Simulation summary

At the r2SCAN+U level, PbVO<sub>3</sub> in No. 87 shows a magnetic moment of 0.0 Bohr magnetons per atom.
At the r²SCAN level, Zr<sub>2</sub>Ge in No. 140 shows a magnetic moment of 0.0 Bohr magnetons per atom.
According to r²SCAN, LuTe3 in Cmcm has a magnetic moment of 0.0 Bohr magnetons per atom.
According to r2SCAN+rVV10, CdZnHf2N4 in P3m1 has a magnetic moment of 0.0 Bohr magnetons per atom.
At the r²SCAN level, Li<sub>3</sub>Pd<sub>4</sub>Be<sub>16</sub>Al in No. 215 shows a magnetic moment of 0.0 Bohr magnetons per atom.
At the optB86b-vdW level, CuSi2 in Cmce shows a magnetic moment of 0.0 Bohr magnetons per atom.
At the r²SCAN level, Cs<sub>2</sub>NaCu<sub>5</sub>Se<sub>6</sub> in No. 115 shows a magnetic moment of 0.0 Bohr magnetons per atom.
According to r2SCAN+rVV10, Mg<sub>3</sub>CdZn<sub>2</sub>Te<sub>6</sub> in No. 8 has a magnetic moment of 0.0 Bohr magnetons per atom.
According to r2SCAN+U, SrPbMnUO<sub>6</sub> in No. 7 (remark: the magnetic order is undecided) has a magnetic moment of 0.5 Bohr magnetons per atom.
At the r²SCAN level, NaAsTe<sub>2</sub> in No. 109 shows a magnetic moment of 0.0 Bohr magnetons per atom.
At the r²SCAN level, NiCrO<sub>2</sub> in No. 12 shows a magnetic moment of 0.0 Bohr magnetons per atom.
At the r²SCAN level, Pd<sub>4</sub>Si in No. 65 shows a magnetic moment of 0.0 Bohr magnetons per atom.